Simulation summary

## Cs2Hg3Sn2S8 (cesium mercury tin sulfide) (#2), holes
r2SCAN+SOC results
Seebeck coefficient S at T = 900 K and doping concentration 1e+18 cm⁻³: 757 μV K⁻¹
Seebeck coefficient S at T = 900 K and doping concentration 1e+19 cm⁻³: 559 μV K⁻¹
Seebeck coefficient S at T = 900 K and doping concentration 1e+20 cm⁻³: 362 μV K⁻¹
Seebeck coefficient S at T = 900 K and doping concentration 1e+21 cm⁻³: 174 μV K⁻¹